Relaxed structures from a DFT study of interstitial N at the perfect basal screw dislocation in GaN (P63mc)

They can include metastable forms and reference structures, such as a clean host or a free molecule. Learned potentials proposed many of the starting structures, and made any amorphous part.

The defect in the dipole's cell (Ga288N289, charge +2, net moment 1 μB), relaxed in r2SCAN:
577
Lattice="16.6421 -15.5336 1.5917 16.5744 15.5336 -1.592 0 0 12.7345" pbc="T T T"
N 23.27 7.463 -0.679
Ga 10.369 8.072 -0.628
N 12.209 7.447 -0.473
Ga 21.43 8.104 -0.519
N 21.434 10.052 -0.489
Ga 12.225 10.645 -0.467
N 21.437 4.877 -0.428
Ga 12.222 5.493 -0.423
N 17.746 7.454 -0.412
Ga 15.905 8.084 -0.398
N 15.907 10.035 -0.385
Ga 17.745 10.677 -0.384
Ga 21.41 2.935 -0.301
N 15.913 4.861 -0.327
Ga 17.747 5.505 -0.344
N 17.742 12.628 -0.296
Ga 15.912 13.261 -0.254
N 12.208 2.264 -0.201
N 17.741 2.271 -0.185
Ga 15.901 2.912 -0.176
Ga 17.766 0.326 0.049
Ga 23.305 0.382 -0.007
N 15.941 -0.318 0.1
N 21.508 -0.313 0.065
Ga 12.242 0.319 0.163
Ga 26.293 0.386 0.185
N 3.858 2.276 0.22
Ga 15.927 -2.268 0.271
Ga 21.464 -2.27 0.343
Ga 29.773 2.934 0.28
N 12.244 -2.914 0.378
N 10.432 -0.318 0.37
N 23.305 -2.871 0.54
Ga 10.412 -2.261 0.529
N 26.047 2.271 0.504
Ga 23.302 -4.849 0.614
Ga 7.608 2.901 0.56
N 7.61 4.853 0.606
N 10.4 -5.489 0.66
Ga 26.05 5.53 0.686
N 27.018 -5.5 0.944
Ga 6.698 -4.835 0.944
N 9.427 7.441 0.946
Ga 24.2 8.112 0.892
N 6.687 -2.884 0.972
Ga 24.215 2.929 1.034
N 24.223 4.866 0.976
Ga 9.441 5.484 0.96
Ga 27.064 -2.311 1.132
N 20.505 7.464 1.086
Ga 13.142 8.073 1.128
N 13.146 10.024 1.129
Ga 20.504 10.686 1.122
Ga 4.852 -2.265 1.19
N 9.392 2.251 1.235
N 13.151 4.858 1.191
Ga 20.502 5.52 1.165
N 14.982 7.448 1.193
Ga 18.663 8.096 1.175
N 18.665 10.045 1.199
Ga 14.986 10.664 1.21
N 28.881 -2.938 1.253
Ga 6.642 0.354 1.331
N 20.49 2.273 1.319
N 18.672 4.868 1.254
Ga 14.987 5.497 1.252
N 14.987 12.614 1.319
Ga 18.66 13.268 1.308
N 4.833 -0.315 1.413
N 14.976 2.269 1.429
Ga 13.139 2.909 1.38
Ga 18.653 2.92 1.387
N 32.566 -0.323 1.533
Ga 1.173 0.33 1.524
N 27.217 -0.393 1.574
Ga 20.532 0.337 1.618
Ga 28.989 0.325 1.582
N 18.712 -0.317 1.657
Ga 15.004 0.321 1.674
N 15.018 -13.259 1.78
Ga 18.679 -12.611 1.775
N 13.181 -0.32 1.768
N 24.42 -0.295 1.783
N 18.69 -10.661 1.925
N 15.008 -2.908 1.88
N 20.535 -2.9 1.938
Ga 13.169 -2.268 1.941
Ga 18.692 -2.269 1.856
N 28.842 2.27 1.867
Ga 4.791 2.924 1.851
N 13.178 -10.661 2.034
Ga 15.019 -10.022 1.952
Ga 20.529 -10.024 2
N 15.004 -8.076 2.002
Ga 18.688 -7.441 2.001
N 18.694 -5.489 1.974
Ga 15.005 -4.855 1.983
Ga 20.53 -4.859 2.032
Ga 9.445 0.322 1.954
N 6.589 2.248 2.029
N 20.528 -8.072 2.08
Ga 13.168 -7.435 2.079
N 13.168 -5.491 2.077
Ga 24.271 -2.262 2.139
Ga 27.025 2.937 2.087
N 24.239 -5.494 2.229
N 9.461 -2.896 2.164
N 26.996 4.865 2.236
Ga 6.658 5.481 2.186
N 9.462 -8.067 2.262
Ga 24.23 -7.458 2.282
Ga 9.47 -4.842 2.264
N 7.632 -5.476 2.515
Ga 26.076 -4.882 2.522
N 23.27 7.457 2.501
N 26.064 -2.925 2.64
Ga 7.639 -2.247 2.553
N 10.388 4.852 2.591
Ga 23.271 5.514 2.576
Ga 10.368 8.063 2.551
N 23.225 2.265 2.686
N 12.21 7.444 2.711
Ga 21.43 8.104 2.664
N 21.435 10.052 2.696
Ga 12.214 10.645 2.712
N 3.921 -2.897 2.784
N 7.688 -0.305 2.768
Ga 10.378 2.906 2.824
N 21.435 4.879 2.754
Ga 12.222 5.491 2.76
Ga 17.742 5.508 2.839
N 17.742 7.456 2.772
Ga 15.902 8.086 2.787
N 15.901 10.037 2.803
Ga 17.741 10.679 2.801
Ga 29.804 -2.287 2.884
Ga 21.404 2.937 2.876
N 15.909 4.862 2.857
N 17.731 12.63 2.891
Ga 15.897 13.261 2.934
Ga 26.108 0.314 3.015
N 12.208 2.264 2.983
N 17.733 2.271 2.997
Ga 15.895 2.913 3.007
N 2.078 -0.317 3.097
N 29.857 -0.341 3.145
Ga 3.903 0.341 3.059
Ga 17.76 0.325 3.224
Ga 31.664 0.325 3.152
Ga 23.266 0.362 3.18
N 15.937 -0.318 3.28
N 21.476 -0.32 3.256
Ga 12.242 0.319 3.346
N 17.766 -13.258 3.353
Ga 15.943 -12.611 3.382
N 3.86 2.276 3.409
N 15.935 -10.665 3.531
Ga 17.774 -10.025 3.525
N 17.769 -2.905 3.457
Ga 15.927 -2.268 3.453
Ga 21.461 -2.278 3.524
Ga 29.773 2.926 3.461
N 21.456 -10.658 3.594
Ga 12.26 -10.016 3.65
N 17.767 -8.076 3.589
Ga 15.928 -7.44 3.591
N 15.93 -5.492 3.577
N 21.464 -5.492 3.642
Ga 17.766 -4.857 3.556
N 12.245 -2.912 3.561
N 10.432 -0.318 3.553
N 26.014 2.229 3.638
N 12.237 -8.075 3.68
Ga 21.458 -7.451 3.684
Ga 12.242 -4.855 3.674
N 23.298 -2.89 3.722
Ga 10.412 -2.26 3.713
Ga 7.608 2.902 3.744
Ga 10.4 -7.428 3.836
N 10.402 -5.484 3.845
Ga 23.298 -4.859 3.79
N 7.609 4.854 3.791
N 23.295 -8.095 3.851
Ga 26.05 5.516 3.856
N 27.016 -5.515 4.121
Ga 6.699 -4.833 4.13
Ga 9.442 5.482 4.144
N 9.427 7.441 4.131
Ga 24.2 8.104 4.073
N 6.688 -2.883 4.158
Ga 24.213 2.926 4.179
N 24.219 4.862 4.153
Ga 27.033 -2.305 4.272
Ga 20.497 5.524 4.344
N 20.503 7.466 4.268
Ga 13.138 8.074 4.312
N 13.136 10.029 4.313
Ga 20.504 10.685 4.306
N 28.854 -2.936 4.431
Ga 4.853 -2.265 4.376
N 9.393 2.252 4.419
N 13.15 4.859 4.376
N 18.668 4.87 4.436
Ga 14.985 5.498 4.437
N 14.978 7.45 4.377
Ga 18.661 8.098 4.358
N 18.664 10.046 4.383
Ga 14.975 10.669 4.394
N 27.089 -0.363 4.534
Ga 6.644 0.355 4.516
N 20.476 2.273 4.498
N 14.954 12.625 4.504
Ga 18.657 13.267 4.491
N 4.837 -0.316 4.601
N 14.975 2.27 4.615
Ga 13.138 2.91 4.565
Ga 18.641 2.923 4.568
N 32.533 -0.324 4.74
Ga 1.151 0.327 4.72
Ga 28.879 0.321 4.705
N 18.689 -0.322 4.841
Ga 20.494 0.337 4.792
Ga 15.001 0.321 4.857
N 15.02 -13.262 4.963
Ga 18.681 -12.613 4.968
Ga 18.684 -2.275 5.039
N 13.179 -0.32 4.952
N 24.31 -0.319 4.969
N 28.812 2.262 5.031
Ga 4.793 2.925 5.038
N 18.69 -10.663 5.114
Ga 15.019 -10.026 5.138
N 15.007 -2.909 5.062
N 20.528 -2.908 5.119
Ga 13.169 -2.268 5.125
Ga 9.447 0.323 5.138
N 13.18 -10.668 5.219
Ga 20.529 -10.027 5.185
N 15.005 -8.08 5.185
Ga 18.687 -7.445 5.186
N 18.69 -5.493 5.158
Ga 15.005 -4.858 5.167
Ga 20.526 -4.867 5.213
N 6.591 2.249 5.215
Ga 26.996 2.929 5.221
N 20.527 -8.077 5.263
Ga 13.167 -7.44 5.263
N 13.168 -5.496 5.261
N 9.461 -2.897 5.349
Ga 24.234 -2.282 5.329
N 9.463 -8.077 5.44
N 24.229 -5.513 5.408
Ga 9.47 -4.843 5.45
N 26.987 4.857 5.408
Ga 6.659 5.481 5.373
Ga 24.227 -7.473 5.462
N 7.632 -5.481 5.698
Ga 26.063 -4.907 5.688
Ga 7.64 -2.247 5.738
N 23.269 7.451 5.682
Ga 10.365 8.068 5.738
N 26.035 -2.952 5.784
N 23.197 2.283 5.849
N 10.388 4.853 5.777
Ga 23.268 5.506 5.755
Ga 21.431 8.101 5.848
Ga 25.97 0.355 5.918
N 21.427 4.885 5.934
Ga 12.221 5.494 5.945
N 12.206 7.449 5.896
N 21.435 10.049 5.879
Ga 12.208 10.645 5.898
N 3.918 -2.898 5.967
N 7.691 -0.305 5.953
Ga 10.379 2.907 6.008
N 15.909 4.863 6.041
Ga 17.741 5.509 6.024
N 17.74 7.458 5.956
Ga 15.9 8.089 5.97
N 15.897 10.041 5.983
Ga 17.738 10.68 5.983
Ga 29.763 -2.285 6.058
Ga 21.378 2.951 6.053
N 17.722 12.631 6.071
Ga 15.887 13.261 6.11
Ga 3.9 0.341 6.242
N 12.208 2.265 6.167
N 17.733 2.272 6.183
Ga 15.894 2.914 6.192
N 2.074 -0.318 6.28
N 29.705 -0.332 6.327
Ga 31.575 0.317 6.337
Ga 23.16 0.398 6.27
N 21.434 -0.336 6.446
Ga 17.748 0.325 6.411
N 17.755 -13.261 6.541
N 15.928 -0.32 6.464
Ga 12.244 0.32 6.531
Ga 15.928 -12.62 6.574
N 17.764 -2.909 6.641
Ga 15.923 -2.27 6.636
N 3.857 2.276 6.593
Ga 29.723 2.904 6.641
N 15.929 -10.673 6.72
Ga 17.768 -10.029 6.711
Ga 17.762 -4.861 6.74
N 12.245 -2.915 6.745
Ga 21.441 -2.297 6.712
N 10.434 -0.318 6.737
N 21.457 -10.658 6.78
Ga 12.252 -10.028 6.831
N 17.763 -8.08 6.773
Ga 15.924 -7.445 6.777
N 15.926 -5.496 6.762
N 21.453 -5.505 6.827
N 25.984 2.215 6.768
N 12.235 -8.084 6.863
Ga 21.453 -7.461 6.869
Ga 12.241 -4.86 6.858
N 23.278 -2.925 6.909
Ga 10.413 -2.26 6.897
Ga 7.609 2.903 6.929
N 23.295 -8.093 7.04
Ga 10.397 -7.44 7.019
N 10.401 -5.493 7.029
Ga 23.287 -4.894 6.97
N 7.61 4.856 6.976
Ga 26.042 5.494 7.037
N 27.004 -5.501 7.31
Ga 6.699 -4.836 7.312
N 6.688 -2.885 7.34
N 24.207 4.846 7.335
Ga 9.442 5.485 7.33
N 9.428 7.445 7.318
Ga 24.201 8.102 7.253
Ga 26.968 -2.414 7.417
Ga 24.201 2.905 7.353
Ga 20.499 5.52 7.532
N 20.503 7.463 7.454
Ga 13.137 8.078 7.496
Ga 18.662 8.097 7.542
N 13.134 10.035 7.495
Ga 20.504 10.686 7.487
N 28.817 -2.918 7.616
Ga 4.853 -2.265 7.557
N 26.724 -0.414 7.601
N 9.393 2.252 7.603
N 13.151 4.859 7.559
N 18.669 4.87 7.619
Ga 14.985 5.499 7.621
N 14.977 7.452 7.56
N 18.664 10.046 7.563
Ga 14.975 10.67 7.578
Ga 6.645 0.355 7.699
N 20.482 2.27 7.683
Ga 13.139 2.91 7.75
N 14.953 12.626 7.683
Ga 18.657 13.268 7.668
N 4.838 -0.316 7.781
N 14.977 2.269 7.8
Ga 18.644 2.923 7.755
N 32.509 -0.323 7.896
Ga 1.135 0.326 7.89
Ga 28.761 0.315 7.923
N 18.674 -0.325 8.023
Ga 15.002 0.321 8.044
Ga 20.476 0.335 7.984
N 14.977 -13.27 8.148
N 24.387 -0.441 8.102
N 13.18 -0.321 8.137
Ga 18.677 -12.615 8.151
N 15.007 -2.91 8.248
Ga 18.675 -2.277 8.223
N 28.747 2.237 8.227
Ga 4.793 2.925 8.221
N 18.688 -10.665 8.298
Ga 15.003 -10.035 8.322
N 18.685 -5.497 8.344
N 20.515 -2.92 8.304
Ga 13.169 -2.269 8.309
Ga 9.447 0.323 8.322
N 13.161 -10.688 8.406
Ga 20.527 -10.029 8.371
N 14.998 -8.087 8.37
N 20.524 -8.079 8.45
Ga 13.16 -7.446 8.448
Ga 18.683 -7.448 8.371
N 13.166 -5.5 8.445
Ga 15.002 -4.859 8.351
Ga 20.52 -4.876 8.4
N 6.591 2.248 8.398
Ga 26.921 2.861 8.416
N 9.462 -2.898 8.531
Ga 24.229 -2.433 8.527
N 25.689 -0.132 8.479
N 9.46 -8.092 8.623
N 24.235 -5.496 8.603
Ga 9.47 -4.845 8.631
N 26.963 4.816 8.595
Ga 6.659 5.484 8.557
Ga 24.23 -7.465 8.651
N 7.633 -5.484 8.88
Ga 26.081 -4.902 8.909
Ga 7.64 -2.247 8.92
Ga 23.265 5.517 8.931
N 23.268 7.458 8.863
Ga 10.368 8.068 8.929
N 26.062 -2.927 9.027
N 23.248 2.221 9.046
N 10.389 4.853 8.96
Ga 21.43 8.105 9.031
N 3.917 -2.898 9.147
N 7.69 -0.305 9.135
N 21.437 4.866 9.116
Ga 12.222 5.493 9.129
N 12.209 7.447 9.079
N 17.743 7.455 9.139
N 21.435 10.052 9.062
Ga 12.215 10.652 9.09
Ga 29.762 -2.284 9.245
Ga 10.379 2.907 9.192
Ga 21.412 2.923 9.233
N 15.912 4.862 9.224
Ga 17.744 5.507 9.209
Ga 15.902 8.087 9.153
N 15.902 10.039 9.162
Ga 17.742 10.679 9.166
N 17.731 12.63 9.251
Ga 15.898 13.263 9.289
N 2.072 -0.316 9.447
Ga 3.899 0.341 9.418
N 12.208 2.264 9.351
N 17.739 2.27 9.37
Ga 15.898 2.913 9.377
N 29.709 -0.328 9.475
Ga 23.188 0.319 9.54
Ga 31.581 0.32 9.497
N 21.425 -0.348 9.588
Ga 17.757 0.324 9.603
N 17.742 -13.262 9.72
Ga 15.914 -12.622 9.747
N 15.934 -0.319 9.653
Ga 12.243 0.319 9.715
N 17.765 -2.907 9.831
Ga 15.924 -2.269 9.822
N 3.855 2.276 9.773
Ga 29.721 2.919 9.82
N 15.924 -10.675 9.899
Ga 17.764 -10.03 9.893
N 15.926 -5.496 9.945
Ga 17.762 -4.86 9.926
N 12.244 -2.914 9.929
Ga 21.431 -2.3 9.892
N 10.433 -0.318 9.921
N 21.458 -10.657 9.964
Ga 12.226 -10.041 10.012
N 12.226 -8.093 10.046
N 17.761 -8.08 9.959
Ga 15.922 -7.445 9.958
N 21.451 -5.502 10.014
Ga 12.239 -4.858 10.04
Ga 21.452 -7.459 10.054
N 23.267 -2.928 10.113
Ga 10.412 -2.261 10.08
N 25.991 2.377 10.136
Ga 7.609 2.903 10.111
N 23.296 -8.089 10.225
Ga 10.392 -7.439 10.198
N 10.4 -5.493 10.21
Ga 23.285 -4.895 10.178
N 7.61 4.855 10.159
Ga 26.04 5.503 10.219
Ga 25.839 0.499 10.281
Ga 24.199 8.101 10.439
N 27.015 -5.505 10.509
Ga 6.699 -4.837 10.494
N 6.688 -2.885 10.522
N 24.194 4.889 10.522
Ga 9.442 5.483 10.513
N 9.428 7.441 10.502
Ga 24.159 2.968 10.58
N 20.508 7.459 10.635
Ga 4.853 -2.265 10.739
Ga 27.043 -2.283 10.708
N 13.152 4.859 10.742
Ga 20.507 5.514 10.714
N 14.982 7.448 10.744
Ga 13.142 8.075 10.679
Ga 18.665 8.094 10.725
N 13.147 10.027 10.677
N 18.666 10.044 10.746
Ga 20.504 10.687 10.671
N 28.855 -2.923 10.816
N 9.393 2.251 10.786
N 18.676 4.866 10.803
Ga 14.987 5.497 10.804
Ga 14.987 10.666 10.762
Ga 6.643 0.354 10.88
N 20.505 2.267 10.869
Ga 13.139 2.91 10.933
Ga 18.661 2.918 10.937
N 14.988 12.618 10.868
Ga 18.66 13.269 10.852
N 4.836 -0.316 10.96
N 14.977 2.269 10.983
N 32.528 -0.319 11.056
Ga 1.149 0.329 11.062
N 18.707 -0.318 11.212
N 24.251 -0.294 11.17
Ga 15.003 0.321 11.229
Ga 20.525 0.331 11.178
Ga 28.922 0.347 11.153
N 14.971 -13.268 11.323
Ga 18.675 -12.613 11.328
N 27.146 -0.357 11.275
N 13.181 -0.321 11.321
N 15.007 -2.909 11.432
Ga 18.683 -2.271 11.411
N 28.815 2.286 11.43
Ga 4.793 2.925 11.402
N 18.689 -10.664 11.478
Ga 15.003 -10.029 11.499
N 18.689 -5.491 11.528
Ga 15.003 -4.857 11.534
N 20.525 -2.904 11.499
Ga 13.169 -2.269 11.492
Ga 9.445 0.322 11.505
N 13.159 -10.675 11.58
Ga 20.528 -10.026 11.554
N 14.998 -8.082 11.552
N 20.525 -8.075 11.636
Ga 13.161 -7.441 11.624
Ga 18.685 -7.444 11.554
N 13.166 -5.496 11.625
Ga 20.525 -4.863 11.589
N 6.59 2.247 11.579
N 9.461 -2.898 11.715
Ga 24.249 -2.273 11.675
Ga 27.016 2.997 11.658
Ga 6.659 5.484 11.739
N 9.461 -8.085 11.806
Ga 24.232 -7.462 11.839
N 24.239 -5.499 11.789
Ga 9.469 -4.845 11.814
N 26.989 4.906 11.798
N 7.631 -5.483 12.064
Ga 26.072 -4.874 12.084
Ga 7.639 -2.248 12.104
N 10.389 4.851 12.143
Ga 23.268 5.523 12.134
N 26.048 -2.906 12.211
N 3.92 -2.897 12.331
N 7.688 -0.305 12.318
N 23.244 2.283 12.254
Ga 29.808 -2.276 12.437
Ga 10.379 2.906 12.375
N 2.075 -0.315 12.629
Ga 3.902 0.341 12.601
N 29.855 -0.327 12.685
Ga 31.666 0.328 12.695
N 17.749 -13.259 12.898
Ga 15.922 -12.615 12.923
N 17.767 -2.904 13.014
N 15.926 -10.668 13.076
N 21.458 -10.657 13.146
Ga 17.767 -10.026 13.074
N 17.763 -8.076 13.141
Ga 15.924 -7.441 13.14
N 15.928 -5.492 13.128
Ga 17.764 -4.856 13.109
Ga 12.258 -10.007 13.201
N 12.238 -8.069 13.23
Ga 21.46 -7.447 13.237
N 21.468 -5.487 13.196
Ga 12.24 -4.858 13.223
N 23.296 -8.092 13.408
Ga 10.396 -7.436 13.382
